Simulation summary

| crystal | symmetry | method | film k at 365 nm | film refractive index at 365 nm |
|---|---|---|---|---|
| CuAu6Zn2 | P42/mnm | r2SCAN, with independent particles | 2.29 | 1.60 |
| intermetallic YPb₃ | Pm3̄m | r2SCAN, with independent particles | 3.17 | 1.58 |
| ZnGa2 | Fddd | r2SCAN+rVV10, with independent particles | 4.58 | 0.86 |
| intermetallic Fe₃Co₇ | C2/m | r2SCAN, with independent particles | 3.43 | 2.65 |
| Ni₆SbTe₂ | I4mm | r2SCAN+rVV10, with independent particles | 1.87 | 2.17 |
| scandium nitride Sc₅N₄ | R3̄m | r2SCAN, with independent particles | 0.88 | 2.77 |
| Ge2Te3 | P-31m | r2SCAN+rVV10, with independent particles | 2.71 | 3.69 |
| intermetallic Sc₂Ir | Fd3̄m | r2SCAN, with independent particles | 2.75 | 2.70 |